Computed values

[r2SCAN] NiAl (Pm-3m), Fe migration by the vacancy mechanism, on Ni's site, paired with a vacancy of Ni: magnetic moment of Fe (at the transition state) = 1.44 μB, relaxation volume (at the transition state) = 4.0 Å³, shortest Fe-Al distance (at the transition state) = 2.41 Å, shortest Fe-Ni distance (at the transition state) = 2.85 Å
[harmonic transition-state theory on RPBE//rev-vdW-DF2] Co(CH2CCH2)(CO)2(ads) → Co(CO)2(ads) + CH2CCH2(ads) on Co(0001) (remark: the program warned about an electronic state): log10 of the backward rate constant in s⁻¹ (300 °C, per site at unit coverages) = 9.1
[RPBE + a wind-force scattering model] ZrAl (Cmcm), hop of a host Zr atom into an adjacent Zr vacancy, hop length 3.36 Å, hop vector (0.5, -0.18, 0.5) in units of the lattice vectors a, b, c (remark: the same calculation in r2SCAN missed its lab check; its sign is often wrong in transition metals): electron-wind coefficient K, the wind's effective charge times the resistivity (negative if pushed along the electron flow) (current along the jump) = 168 μΩ cm
[ωB97M(2)//PBE0-D3(BJ)] gas-phase reaction ZnMe2 + H2O → ZnMe(OH) + CH4 (remark: not checked against measurements; the barrier from the reactants' complex may be much higher): activation enthalpy at 298 K (one step, from separated reactants) = 82.6 kJ/mol
[RPBE] H at the asymmetric Σ75 52.2° GB with planes (3 -4 0)/(2 -11 10) in face-centred cubic Rh, lowest-energy configuration found, 3.69 solute atoms/nm² (remark: not checked against measurements): segregation energy from its most stable site in bulk Rh (negative if bound) (mean per solute atom) = -0.31 eV
[r²SCAN+rVV10] monoclinic (P21/c) ZrO2 where Al and Ge occupy 12.5% and 6.25% of the cation sites and compensating vacancies occupy 3.12% of the O sites, no applied stress, one SQS realization with cell contents Zr26Al4Ge2O62: effective coordination number of Al = 5.0, mean bond length of Al = 1.886 Å, effective coordination number of Zr = 6.3, mean bond length of Zr = 2.122 Å, effective coordination number of Ge = 4.9, mean bond length of Ge = 1.862 Å
[HSE06 on r²SCAN geometries] amorphous mixed oxide of indium, gallium and zinc in the atomic proportions 1:1:2, O atom (neighbours Zn at 1.86 Å (which has 3 O), Zn at 2.06 Å (5 O), Zn at 2.08 Å (4 O), Zn at 2.18 Å (4 O); 3.28 Å from the defect) at an O vacancy (charge +1; the missing O was bonded to 2 In and 2 Zn; nearest metals Zn at 2.0 Å, In at 2.1 Å, In at 2.3 Å, Zn at 2.5 Å and In at 3.2 Å) (remark: not checked against measurements; a learned potential made the glass; this form is never the stable one in HSE06): isotropic ¹⁷O hyperfine coupling = -24.8 MHz, principal ¹⁷O hyperfine value (smallest in size) = -18.0 MHz, principal ¹⁷O hyperfine value (middle in size) = -18.4 MHz, principal ¹⁷O hyperfine value (largest in size) = -37.9 MHz
[r²SCAN+rVV10] (Al,Y):Hf0.5Zr0.5O2, tetragonal P42/nmc, 3.12% Al plus 3.12% Y cation-site substitution with compensating vacancies on 1.56% of O sites, no applied stress, one SQS realization with cell contents Hf15Zr15AlYO63 (remark: not checked against measurements; the tetragonal cell is distorted, and is tetragonal only on average): Hill bulk modulus = 175 GPa, Hill shear modulus = 55 GPa
[rev-vdW-DF2//r²SCAN+rVV10] clean (0001) facet of Ru, reaction Ta(NMe2)5 → Ta(NMe2)4* + NMe2* (Ta(NMe2)5 = pentakis(dimethylamido)tantalum) at a full inhibitor layer of acetic acid (bound by AcOH → C2H3O2* + ½ H2; 7.6 per nm²), in-plane cell area 1.57 nm² (remark: not checked against measurements; a surface atom is drawn up, over an unknown barrier; its electronic state is in doubt; the top may be a constrained point on the way into the layer): transition-state energy (relative to the separated reactants) = 5.39 eV, shift of the transition-state energy by the inhibitor (inhibited less uninhibited surface, each at its best site) = 6.99 eV
[r²SCAN-D4//ωB97X-D3(BJ)] gas-phase electron-impact dissociative ionization AlHFCl + e⁻ → Cl⁺ + AlHF + 2e⁻ (remark: not checked against measurements): thermochemical threshold energy at 0 K = 18.04 eV
[r2SCAN] substitutional Al on an Zn site with added H near the amorphous Al2O3/amorphous InGaZn4O7 interface, depth in a-InGaZn4O7 = 2.3 Å, relative to interface 1 (remark: one site in one model; shallow levels aren't counted): stable charge across the gap of amorphous InGaZn4O7 = 2 e
[r²SCAN+rVV10] lone silver (Ag) atom on free-standing monolayer h-BN with an isolated B vacancy, lattice stretched 4% in both in-plane directions, at its final position after adsorption (remark: this method missed its lab check): distance from the sheet's mid-plane = 1.15 Å